Simulation summary

AgAl7 [R-3m] was studied in r2SCAN (remark: metallic, and in good metals electrons carry most of the heat), where its bulk-to-shear modulus ratio equals 2.28, its longitudinal speed of sound equals 6.32 km s⁻¹, its transverse speed of sound equals 3.32 km s⁻¹, its vm equals 3.71 km s⁻¹, its Debye temperature θD equals 438 K and its minimum phonon thermal conductivity equals 1.1 W/(m K).